First-principles data

An O atom (of a hydroxyl; neighbours Zn at 1.96 Å (which has 5 O), Ga at 2.10 Å (5 O), Zn at 2.40 Å (5 O); H at 0.973 Å; 0.97 Å from the defect) at interstitial H (charge +1; as a hydroxyl; nearest metals Zn at 2.4 Å, Ga at 2.7 Å, Zn at 2.8 Å, Ga at 2.8 Å and Zn at 2.9 Å) in amorphous InGaZnO4 of low density (5.53 g/cm³) (1 eV broadening, energy scale calibrated to ZnO's measured peak) was studied in LAK with a full core hole on r²SCAN geometries (remark: such values missed their lab check; a learned potential made the glass), where its X-ray absorption onset E_onset at the O K edge (0.25 Mb criterion) equals 533.19 eV, its intensity-weighted mean energy of the O K-edge absorption (528–548 eV) equals 539.25 eV, its O K-edge XANES peak energy (peak 1 of 3) equals 535.4 eV, its position of the 2nd of 3 oxygen K-edge absorption peaks equals 539.5 eV and its O K-edge XANES peak position (peak 3 of 3) equals 542.6 eV.
Within r²SCAN with a full core hole, an O atom (of a hydroxyl; neighbours Zn at 1.91 Å (which has 4 O), Ga at 2.03 Å (5 O); H at 0.974 Å; 0.97 Å from the defect) at interstitial H (charge +1; as a hydroxyl; nearest metals Zn at 2.4 Å, Zn at 2.5 Å, Ga at 2.6 Å, Zn at 2.7 Å and Ga at 3.0 Å) in amorphous oxide of Ga and Zn in the atomic ratio 2:1 (spectral broadening 1 eV, measured ZnO peak used as the energy calibration standard) (remark: such values missed their lab check; a learned potential made the glass; includes a lasting rearrangement of the glass) is found to have a X-ray absorption onset E_onset at the O K edge (0.25 Mb criterion) of 533.50 eV, an intensity-weighted mean energy of the O K-edge absorption (528–548 eV) of 539.42 eV, an O K-edge XANES peak energy (peak 1 of 2) of 536.8 eV and a position of the 2nd of 2 oxygen K-edge absorption peaks of 543.4 eV.
An O atom (neighbours Ga at 1.89 Å (which has 5 O), Zn at 2.00 Å (4 O), In at 2.09 Å (6 O)) in amorphous InGaZnO_x (In/Ga/Zn molar ratio 3/1/1) (non-defective cell, melt-quench realization 6, spectrum broadened by 1 eV, photon energies calibrated using the experimental ZnO peak) was studied in LAK with a full core hole on r²SCAN geometries (remark: such values missed their lab check; a learned potential made the glass), where its X-ray absorption onset E_onset at the O K edge (0.25 Mb criterion) equals 531.62 eV, its intensity-weighted mean energy of the O K-edge absorption (528–548 eV) equals 538.30 eV, its O K-edge XANES peak energy (peak 1 of 3) equals 533.8 eV, its position of the 2nd of 3 oxygen K-edge absorption peaks equals 536.9 eV and its O K-edge XANES peak position (peak 3 of 3) equals 543.8 eV.
Within r²SCAN with half a core hole, an O atom (neighbours Zn at 2.01 Å (which has 5 O), In at 2.11 Å (5 O), In at 2.17 Å (6 O), In at 2.26 Å (6 O)) in amorphous InGaZnO_x (In/Ga/Zn molar ratio 3/2/1) (non-defective cell, melt-quench realization 6, spectrum broadened by 1 eV, photon energies calibrated using the experimental ZnO peak) (remark: such values missed their lab check; a learned potential made the glass) is found to have a X-ray absorption onset E_onset at the O K edge (0.25 Mb criterion) of 531.36 eV, an intensity-weighted mean energy of the O K-edge absorption (528–548 eV) of 538.84 eV, an O K-edge XANES peak energy (peak 1 of 3) of 533.0 eV, a position of the 2nd of 3 oxygen K-edge absorption peaks of 538.8 eV and an O K-edge XANES peak position (peak 3 of 3) of 544.2 eV.